DFT results

| Crystal | Space group | Functional | Small-sphere absorption in water over the 400–700 nm range [μm²/μm³] | Small-sphere absorption in water over the 700–1350 nm range [μm²/μm³] |
|---|---|---|---|---|
| CaAu2Bi | Fm-3m, cubic | r²SCAN | 22 | 4.4 |
| Pd5Cu2Ag | I4/mmm | r²SCAN | 20 | 4.2 |
| Ca2Cu3AgSn4 | P-4m2, tetragonal | r²SCAN | 22 | 5.1 |
| CaAg4In2Ga | R-3m, rhombohedral | r²SCAN | 13 | 3.4 |
| Zn2InAl2 | I4/mmm, tetragonal | r²SCAN | 5.6 | 1.5 |
| Sc5MgCo4 | P4/mmm | r²SCAN | 14 | 7.0 |
| YNbRu2 | Fm-3m | r²SCAN | 11 | 3.5 |
| SrRu2P2 | I4/mmm, tetragonal | r²SCAN | 17 | 6.6 |
| Y4Bi3Te | I4/mmm | r²SCAN+rVV10 | 11 | 5.2 |
| BaRhSi2 | Cmcm, orthorhombic | r²SCAN | 21 | 7.7 |
| Ca4Bi2Sb | I-42d, tetragonal | r²SCAN+rVV10 | 8.2 | 10 |
| Sc4Pd2InGa | R-3m, rhombohedral | r²SCAN | 18 | 12 |
| HfTiGe4 | Amm2 | r²SCAN | 9.3 | 3.6 |
| RuPd3As2 | Ibam, orthorhombic | r²SCAN | 14 | 3.6 |
| Ca4Cu2Zn3 | C2/m, monoclinic | r²SCAN | 38 | 3.8 |
| Pd6In5Ga | Cmmm, orthorhombic | r²SCAN | 28 | 4.0 |